delafossite copper(I) aluminate (R-3m), point defect Re(Cu), on 1 of 16 sublattice sites / DFT (PBEsol) / computed widest gap near the Fermi level 0.618 eV / computed gap between filled and empty levels 0.000 eV